| Formula | Space group | System | Theory | Calculated gap at face [eV] |
|---|---|---|---|---|
| VSe4 | C2/c | (11-1) surface, ending in 2 Se over Se | r2SCAN+rVV10 | 0.76 |